DFT results

r2SCAN+rVV10 gives cubic MgPd(110) on a hexagonal Ti2AlC(0001) substrate a W_sep of 3.38 J/m², a shortest interfacial contact distance of 2.52 angstrom and a junction contact potential of -0.51 eV.

r2SCAN+rVV10 predicts that La(111) bonded to YF3(010) (remark: this method failed a lab check: a work of adhesion's change between two substrates) has a W_sep of 0.71 J/m², a work of adhesion Wad (at most 2γ_metal) of 0.71 J/m² and an equilibrium contact angle of 99 °.

r2SCAN+rVV10 gives trigonal La2O3(01-11) on a cubic LaN(100) substrate a W_sep of 0.94 J/m², a shortest interfacial contact distance of 2.42 angstrom and an interface dipole barrier of -0.15 eV.

r2SCAN+rVV10 predicts that cubic AlAs(110) on an orthorhombic YScO3(001) substrate has a W_sep of 2.03 J/m², a shortest interfacial contact distance of 1.83 angstrom and an interface dipole barrier of 1.72 eV.

r2SCAN+rVV10 gives Cu(001) bonded to rutile-structured GeO2(100) (remark: this method failed a lab check: a work of adhesion's change between two substrates) a W_sep of 1.04 J/m², a work of adhesion Wad (at most 2γ_metal) of 1.04 J/m² and an equilibrium contact angle of 119 °.

r2SCAN+rVV10 predicts that P-3m1 Pd3P2S8(0001) on Fm-3m HgF2(111) has a W_sep of 0.15 J/m², a shortest interfacial contact distance of 3.07 angstrom and an interface dipole barrier of -0.47 eV.

r2SCAN+rVV10 predicts that cubic GeTe(111) on a trigonal HfS2(0001) substrate has a W_sep of 0.26 J/m², a shortest interfacial contact distance of 2.92 angstrom and an interface dipole barrier of -0.54 eV.

r2SCAN+rVV10 gives Pm-3n W(110) on Pm-3m PbTiO3(110) (remark: this method failed a lab check: work of separation) a W_sep of 3.07 J/m².

r2SCAN+rVV10 gives orthorhombic VB(010) on a cubic ScPdSb(110) substrate (remark: this method failed a lab check: work of separation) a W_sep of 2.84 J/m².

r2SCAN+rVV10 gives Ru(0001) bonded to ZrN(110) a W_sep of 3.56 J/m², a work of adhesion Wad (at most 2γ_metal) of 3.56 J/m², an equilibrium contact angle of 84 ° and a vertical distance across the interface of 2.19 angstrom.

r2SCAN+rVV10 gives Al(111) bonded to YAlO3(001) (remark: this method failed a lab check: a work of adhesion's change between two substrates) a W_sep of 1.29 J/m², a work of adhesion Wad (at most 2γ_metal) of 1.29 J/m² and an equilibrium contact angle of 75 °.

r2SCAN+rVV10 predicts that Cu3Au(111) on HfO2(001) (baddeleyite structure) (remark: this method failed a lab check: a work of adhesion's change between two substrates) has a W_sep of 0.92 J/m², a work of adhesion Wad (at most 2γ_metal) of 0.92 J/m² and an equilibrium contact angle of 116 °.

r2SCAN+rVV10 predicts that hexagonal WN(10-10) on a tetragonal Ba2Nb5O9(001) substrate has a W_sep of 2.46 J/m², a shortest interfacial contact distance of 2.16 angstrom and a junction contact potential of 1.98 eV.

r2SCAN+rVV10 predicts that cubic LaMg3(111) on a rhombohedral ZrCl2(0001) substrate (remark: this method failed a lab check: work of separation) has a W_sep of 0.52 J/m².

r2SCAN+rVV10 gives rhombohedral Ni3S2(10-11) on a rhombohedral LaCuO3(01-12) substrate a W_sep of 2.09 J/m², a shortest interfacial contact distance of 1.84 angstrom and a junction contact potential of -1.59 eV.

r2SCAN+rVV10 predicts that hexagonal LaCu2(0001) on a cubic GaP(110) substrate (remark: this method failed a lab check: work of separation) has a W_sep of 1.93 J/m².

r2SCAN+rVV10 predicts that CuPd(110) bonded to AlN(11−20) (remark: this method failed its lab check) has a W_sep of 2.25 J/m², a work of adhesion Wad (at most 2γ_metal) of 2.25 J/m² and an equilibrium contact angle of 81 °.

r2SCAN+rVV10 predicts that P63/mmc WSe2(0001) on I-42d AgAlSe2(101) has a W_sep of 0.26 J/m², a shortest interfacial contact distance of 2.96 angstrom and an interface dipole barrier of -0.26 eV.

r2SCAN+rVV10 predicts that tetragonal PbTiO3(100) on a hexagonal YSF(10-10) substrate has a W_sep of 0.66 J/m², a shortest interfacial contact distance of 2.19 angstrom and an interface dipole barrier of 0.03 eV.

r2SCAN+rVV10 gives Cr(110) on Nb2C(0001) (anti-CdI2 structure) a W_sep of 5.05 J/m², a work of adhesion Wad (at most 2γ_metal) of 5.05 J/m² and a vertical distance across the interface of 2.39 angstrom.

r2SCAN+rVV10 gives I4/mmm Gd2BiO2(001) on P63/mmc TiSe(10-10) a W_sep of 1.81 J/m², a shortest interfacial contact distance of 2.77 angstrom and a junction contact potential of 0.17 eV.

r2SCAN+rVV10 gives Pnma Ca2Si(001) on R-3c ScBO3(10-14) a W_sep of 1.13 J/m², a shortest interfacial contact distance of 2.28 angstrom and an interface dipole barrier of -0.56 eV.

r2SCAN+rVV10 gives Sb(0001) bonded to MgSiN2(100) (remark: this method failed its lab check) a W_sep of 0.71 J/m², a work of adhesion Wad (at most 2γ_metal) of 0.60 J/m² and an equilibrium contact angle of 0 °.

r2SCAN+rVV10 predicts that monoclinic HfSe3(001) on a rhombohedral GeSb2Te4(0001) substrate has a W_sep of 0.31 J/m², a shortest interfacial contact distance of 3.79 angstrom and an interface dipole barrier of 0.28 eV.

r2SCAN+rVV10 gives tetragonal Zr3GeO8(001) on a cubic ScN(100) substrate a W_sep of 1.56 J/m², a shortest interfacial contact distance of 2.03 angstrom and an interface dipole barrier of 1.62 eV.

r2SCAN+rVV10 predicts that Rh(111) bonded to VN(110) has a W_sep of 4.00 J/m², a work of adhesion Wad (at most 2γ_metal) of 4.00 J/m², an equilibrium contact angle of 60 ° and a vertical distance across the interface of 1.95 angstrom.

r2SCAN+rVV10 predicts that trigonal BaMg2Bi2(0001) on a rhombohedral Al2O3(0001) substrate has a W_sep of 2.11 J/m², a shortest interfacial contact distance of 2.23 angstrom and an interface dipole barrier of 0.74 eV.

r2SCAN+rVV10 gives cubic K2PtCl6(110) on a cubic ZnSe(110) substrate a W_sep of 0.11 J/m², a shortest interfacial contact distance of 2.68 angstrom and an interface dipole barrier of -0.58 eV.

r2SCAN+rVV10 gives orthorhombic SrRuO3(010) on a cubic ZnSe(100) substrate (remark: this method failed a lab check: work of separation) a W_sep of 1.51 J/m².

r2SCAN+rVV10 gives Co(0001) bonded to V-terminated V2AlC(0001) (remark: this method failed its lab check) a W_sep of 5.13 J/m², a work of adhesion Wad (at most 2γ_metal) of 5.10 J/m² and an equilibrium contact angle of 0 °.

r2SCAN+rVV10 gives rhombohedral KLaO2(10-14) on a tetragonal CdZnTe2(100) [zincblende (110)] substrate a W_sep of 0.44 J/m², a shortest interfacial contact distance of 2.14 angstrom and an interface dipole barrier of -1.50 eV.

r2SCAN+rVV10 predicts that trigonal PbSb2O6(10-11) on a hexagonal In2Se3(10-10) substrate has a W_sep of 0.75 J/m², a shortest interfacial contact distance of 2.09 angstrom and an interface dipole barrier of -0.09 eV.